First-principles data

* titanium vanadium cobalt silicide TiVCo2Si2 (P21/m, No. 11), (010)-oriented surface, 7.3 Å slab: GGA-PBE surface energy 2.77 J/m2
* hafnium zirconium oxide HfZrO4 (Cmmm, No. 65), (010)-oriented surface, 6.9 Å slab: PET-OMat-S (machine-learned potential) surface energy 0.72 J/m2
* Al2PAs (R3m, No. 160), (11-20)-oriented surface, 6.0 Å slab: GGA-PBE surface energy 0.83 J/m2
* beta-MoB, (001)-oriented surface, 10.7 Å slab: WC (remark: doubtful: it includes the strain energy of another functional's geometry) surface energy 3.77 J/m2